ZnIn₇ (space group Fm3̄m) / r2SCAN / free-carrier plasma energy without interband screening: 9.47 eV / lowest plasmon frequency: 11.07 eV / plasmonic FOM (−Re ε/Im ε) at 633 nm: 2.6 / solar energy absorption of an opaque layer: 9 % / visible light transmission (VLT) through a 10 nm film: 14 % / interband ε_2 averaged over 800–2500 nm: 51